DFT results

Q: What does r2SCAN+rVV10 give for the scandium sulfide Sc6S7 (P-3)?
A: The mean atomic volume is 18.9 Å^3/atom.